First-principles data

crystal	symmetry	case	method	result
Sc3RhAu2(110) surface	P4/mmm	9.3 Å film	r²SCAN	average nearest-neighbor distance 2.760 Å; height difference between the highest and lowest nuclei in the film 7.189 Å; shortest interatomic distance 2.583 Å
Mg4Cd4S2AsTe5	C2	far pair	GGA-PBEsol	E_int of the pair (< 0 for attraction) -0.038 eV